Computed values

Calculations on LiZrRhGe in F-43m, #216 with r2SCAN yield a formation energy of -0.81 eV per atom. With r2SCAN, we obtain for Sr2ZnGe2Si in P6_3/mmc, #194 a formation energy of -0.55 eV per atom. With r2SCAN, we obtain for La2IrAu in P2_1/m, #11 a formation energy of -0.88 eV per atom. Calculations on V3W2Cr in Cmmm, #65 with r2SCAN yield a formation energy of -0.02 eV per atom. Calculations on C10H10BaO8S2 in C2/c, #15 with r2SCAN+rVV10 yield a formation energy of -0.76 eV per atom. Calculations on Fe6Ni5Ga in Immm with r2SCAN yield a formation energy of -0.12 eV per atom. Calculations on NbMnNi in Amm2, #38 with r2SCAN yield a formation energy of -0.14 eV per atom. Calculations on MoCo2Ir in Amm2, #38 with r2SCAN yield a formation energy of -0.06 eV per atom.